| Compound | Space group | Case | Theory | Magnetization M [μ_B/atom] |
|---|---|---|---|---|
| CeCuOS | P4/nmm, No. 129 | - | SOGGA | 0.24 |
| Co<sub>2</sub>Ag<sub>2</sub>Cu<sub>3</sub> | C2/m, No. 12 | - | DFT-PBEsol | 0.46 |
| PrTlTe2 | R-3m | (11-20) surface, 4.5 Å film | DFT-r2SCAN | 0.50 |
| RuCu<sub>6</sub>Ni<sub>2</sub> | Immm, No. 71 | - | DFT-PBEsol | 0.16 |